Simulation summary

Q: What does BEEF-vdW give for Ti4S5Se3 (space group Pm)?
A: The theoretical energy gap is 0.00 eV.

Q: What does DFT-PBEsol give for cubic double perovskite Sr2AlNbO6 (under uniaxial strain of +4.5% in the [111] direction, other dimensions fixed)?
A: The lowest zone-center optical phonon frequency (negative if imaginary) is -41.71 cm⁻¹, the direction-averaged optical dielectric constant is 4.654, the mean long-wavelength refractive index is 2.157 and the signed birefringence (nε − nω) is 0.026.

Q: What does DFT-PBEsol give for CaCu (space group Cmcm) (keeping the SrCu lattice)?
A: The theoretical energy gap is 0.00 eV.

Task: estimate the PET-OMat-S (machine-learned potential) result for CaTiNbIr2 (space group I-4m2).
Answer: B0 134 GPa